DFT results

MoN₂Ti (101̄0) surface in P3̄m1, 9.8 Å thick film by GGA-PBEsol => density of states within about 0.2 eV of the Fermi energy 0.468 states/eV per atom
Rh₂W (101) surface in I4₁/amd, 7.6 Å thick film by LDA => density of states within about 0.2 eV of the Fermi energy 0.928 states/eV per atom
Ir₅ScTi₄ in P4/mmm by GGA-PBEsol => density of states within about 0.2 eV of the Fermi energy 0.824 states/eV per atom, G_VRH 90.19 GPa, isotropic Young's modulus in the Voigt–Reuss–Hill (VRH) scheme 239.0 GPa, elastic stiffness c11 385.1 GPa, elastic stiffness c12 135.8 GPa, elastic stiffness c13 166.1 GPa
Ge₂LaNi (001) surface in Cmcm, 8.4 Å thick film by SG4 => density of states within about 0.2 eV of the Fermi energy 0.596 states/eV per atom
As₂Cr₃Fe₃Ge (101̄0) surface in P6̄2m, 10.2 Å thick film by GGA-PBEsol => density of states within about 0.2 eV of the Fermi energy 0.894 states/eV per atom, spin polarisation near the Fermi level 20.75 %, largest single-site spin moment (m_max) 2.749 Bohr magnetons
NiAs-type SeTi (112̄0) surface, 5.0 Å thick film by r2SCAN+SOC => density of states within about 0.2 eV of the Fermi energy 0.936 states/eV per atom
Co₂Ge₂Pd (101) surface in P4/mbm, 8.8 Å thick film by optB88-vdW => density of states within about 0.2 eV of the Fermi energy 0.830 states/eV per atom, spin polarisation near the Fermi level -23.03 %, largest single-site spin moment (m_max) 1.285 Bohr magnetons
Ti2PS2 in R-3m, sheet, 2 layers by r2SCAN+D3(BJ) => density of states within about 0.2 eV of the Fermi energy 0.465 states/eV per atom
Nb₂Se₃ in P3m1, two-dimensional structure, layer number N = 1 by HISS => density of states within about 0.2 eV of the Fermi energy 0.332 states/eV per atom
CTh, thin (001)-oriented layer, thickness of about 8 Å, with substitution of the outermost Th by Nb by v2-sregTM => density of states within about 0.2 eV of the Fermi energy 0.544 states/eV per atom
Al₄Mo (100) surface in I4/m, 13.1 Å thick film by HISS => density of states within about 0.2 eV of the Fermi energy 0.257 states/eV per atom
Mg3PdIn, (001) film, about 9 Å thick (on the ordered crystal's own axes), with Sn for the outermost In by GGA-PBEsol (remark: doubtful) => density of states within about 0.2 eV of the Fermi energy 0.297 states/eV per atom
Pd₆YZn₅, thin (010)-oriented layer, ~12 Å slab cut parallel to {110} of the tetragonal parent structure, with Li occupying the outermost Pd sites by r²SCAN => density of states within about 0.2 eV of the Fermi energy 0.426 states/eV per atom
AuNb₃ (110) surface in P4/mmm, 9.5 Å thick film by HISS (remark: doubtful) => density of states within about 0.2 eV of the Fermi energy 0.735 states/eV per atom
MnFeAs in F-43m, (110) surface, 5.7 Å film by PBEsol+SOC (remark: doubtful) => density of states within about 0.2 eV of the Fermi energy 0.903 states/eV per atom, largest single-site spin moment (m_max) 2.857 Bohr magnetons, maximum absolute local orbital moment 0.044 Bohr magnetons
BaCuMg (100) surface in P4/nmm, 4.3 Å thick film by r²SCAN => density of states within about 0.2 eV of the Fermi energy 0.871 states/eV per atom